Calculated properties

trigonal ZrTaNb2N4 [P3m1], (0001)-plane biaxial strain: -1.2%
functional: SevenNet-l3i5 (machine-learned potential)
energy relative to the unstrained cell: 5.950 meV/atom
mean in-plane stress, positive in tension: -7.398 GPa

hcp Cd [P63/mmc]
functional: PET-OMat-S (machine-learned potential)
remark: without LO-TO splitting
highest zone-center phonon: 101 cm-1

tetragonal V2MnFe [P4/mmm]
functional: DFT (PBE)
lattice constant a: 2.879 Å
lattice constant c: 5.718 Å
density: 7.454 g/cm³
mean distance to the nearest neighbour: 2.484 Å

tetragonal AlPO4 [I-4], -1.2% axial strain in the [110] direction
functional: MACE-MPA-0 (machine-learned potential)
lowest optical phonon at the zone centre (negative if imaginary): 110.0 cm⁻¹

MgZn5Sb4 [P-42m]
functional: PET-OMat-S (machine-learned potential)
formation energy: 0.06 eV/atom

6H-SiC, (0001)-plane biaxial strain: -0.8%
functional: DFT (PBEsol)
electron effective mass: 0.50 m_e
expt.: unstrained SiC (6H, P63mc): electron mass 0.69 m_e

hexagonal Mo2SSe3 [P-6m2], (0001)-plane biaxial strain: -1.5%
functional: PBE+D3(BJ)
electron effective mass: 0.60 m_e

half-Heusler TaFeSb
functional: r2SCAN meta-GGA
remark: without LO-TO splitting
highest zone-center phonon: 275 cm-1

WZ InAs
functional: DFT (PBE)
bulk modulus: 50 GPa
expt.: InAs (F-43m): bulk modulus 58 GPa (300 K)

orthorhombic In2TeP [Imma]
functional: PBE+D3(BJ)
density of states within about 0.2 eV of the Fermi level: 0.203 states/eV per atom

Ruddlesden-Popper Sr2ZrO4 [I4/mmm], +0.8% biaxial strain in the (001) plane
functional: DFT (PBE)
hole mass (harmonic mean over directions): 1.543 m_e
energy relative to the unstrained cell: 1.353 meV/atom
mean in-plane stress, positive in tension: 1.827 GPa

SiGe [P3m1]
functional: B3PW91
calculated band gap: 1.48 eV
expt.: Si0.5Ge0.5 (alloy, amorphous): optical gap 1.43 eV (film, hydrogenated a-Si,Ge:H, about 50 at.% Ge, magnetron sputtered, Tauc plot)